{"formula": "TaWSSe3", "sg": "P3m1", "case": "neutral Ta vacancy, 24-atom cell, from the pure elements", "xc": "PBE+D3(BJ)", "formation energy E_f [eV]": 3.8}
{"formula": "FePt₂Hg", "sg": "P4/mmm", "case": "(110) face, film thickness 4.1 Å", "xc": "DFT-PBE", "average DOS within approximately ±0.2 eV of the Fermi level [states/eV per atom]": 0.738, "spin polarization P close to the Fermi level [%]": -39.00}
{"formula": "InAlSb₂", "sg": "P3m1", "case": "(11-20) face, film thickness 11.2 Å", "xc": "MACE-MPA-0 (machine-learned potential)", "surface energy per unit area [J/m^2]": 0.4}
{"formula": "half-Heusler LiMgBi", "xc": "WC", "calculated largest gap near E_F [eV]": 0.528, "calculated ε(lowest unoccupied) − ε(highest occupied) [eV]": 0.528, "experiment": "band gap = 0.4 eV (antifluorite type)"}
{"formula": "HgSb₄", "sg": "P2₁/c", "case": "(001) face, film thickness 14.3 Å", "xc": "DFT-PBE", "calculated band gap E_g [eV]": 0.0}
{"formula": "Ta4N5", "sg": "I4/m", "xc": "DFT-PBEsol", "calculated band gap E_g [eV]": 0.0}
{"formula": "TiCrS4", "sg": "P2/m", "xc": "rev-vdW-DF2", "net spin moment [μB per atom]": 0.4}
{"formula": "WMoSSe3", "sg": "Pmn21", "xc": "PBE+D3(BJ)", "directionally averaged hole effective mass (harmonic mean) [mₑ]": 0.865, "Hill-averaged shear modulus G_H [GPa]": 43.74, "Young's modulus E in the Hill approximation [GPa]": 104.8, "Hill-averaged Poisson ratio": 0.198}